DFT results

Compound, Space group, System, Functional, Remark, Result, measured
monoclinic GeSi11, Cm, biaxially strained by -2.4% in the (001) plane, DFT (r2SCAN), -, "mean in-plane stress, positive in tension -5.110 GPa", -
tetragonal Ge, I4/mmm, optimized from an Immm cell, DFT-PBEsol, -, density 6.606 g/cm³; mean distance to the nearest neighbour 2.883 Å; lattice constant a 3.184 Å; lattice constant c 3.602 Å; shortest distance from Ge to another atom 2.883 Å, Ge (Fd-3m): density = 5.33 g/cm³ (300 K)
rhombohedral NiCu2Al intermetallic, R-3m, +2.25% [0001] uniaxial strain, TPSS, -, volume 12.2 Å³ per atom, -
HfZrS4, P-3m1, "+4.5% biaxial strain in the (0001) plane, other dimensions held", SevenNet-l3i5+D3(BJ) (machine-learned potential), without LO-TO splitting, highest zone-center phonon frequency 331 cm⁻¹, -
rhombohedral yttrium aluminum selenide YAlSe3, R-3c, -, DFT-PBEsol, -, volume 22.3 Å³ per atom, -
trigonal lanthanum yttrium lutetium oxide La2Y2Lu2O9, P3m1, "uniaxial strain ∥ [0001]: +2.4%, transverse dimensions constant", HSEsol, -, computed band gap 5.05 eV, -
TiTa4VC4, C2/m, +1% biaxial strain in the (001) plane, DFT-PBEsol, -, lattice constant a 14.74 Å; lattice constant b 3.114 Å; lattice constant c 5.313 Å; density 11.96 g/cm³; mean distance to the nearest neighbour 2.142 Å; shortest distance from Ti to its first shell of neighbours 2.166 Å, -
orthorhombic ordered Sn0.5Ge0.5S0.5Se0.5, Pmc21, biaxially strained by -1% in the (001) plane, HSE06@PBE, -, computed band gap 0.83 eV, -
trigonal CdSiCS, P3m1, -1.5% [0001] uniaxial strain, SevenNet-0 (machine-learned potential), -, volume 15.9 Å³ per atom, -
trigonal InAlBN3, P3m1, -, WC, -, mean electron effective mass 0.24 electron masses, -
tetragonal barium iron niobium oxide Ba2FeNbO6, P4/mmm, -, DFT-PBEsol, -, elastic constant C12 93.06 GPa; elastic constant C13 90.36 GPa; elastic constant C33 166.1 GPa; elastic constant C44 96.68 GPa; Poisson's ratio (Hill average) 0.238; longitudinal speed of sound in a polycrystal 6.320 km/s, -
Pb2HfNbO6, P4/mmm, +1.5% biaxial strain in the (001) plane, PET-MAD-S 1.6 (machine-learned potential), -, volume 14.0 Å³ per atom, -